| crystal | space group | theory | remark | result |
|---|---|---|---|---|
| In2Sc3P5 | C2/m | HSE | - | density of states within about 0.4 eV of the Fermi level 0.113 states/eV per atom |
| Fe6MnPdB4 | Amm2 | BEEF-vdW | - | density of states within about 0.4 eV of the Fermi level 0.717 states/eV per atom; spin polarisation near the Fermi level -16.67 %; largest spin moment on one atom 2.321 μB; energy of mixing from Fe3MnB2 and Fe3PdB2 in the Fmm2 structure -4.506 meV/atom |
| Ge3As4 | Fd-3m | r²SCAN | - | density of states within about 0.4 eV of the Fermi level 0.511 states/eV per atom; highest zone-centre vibration of the computed cell 218.6 cm⁻¹ |
| Sc3Co2Sn | P4/mmm | r²SCAN | doubtful: it relaxed to a cell whose proportions differ from the given one's by over 8% | density of states within about 0.4 eV of the Fermi level 0.346 states/eV per atom; spin polarisation near the Fermi level 36.26 %; highest zone-centre vibration of the computed cell 280.8 cm⁻¹; largest spin moment on one atom 1.474 μB |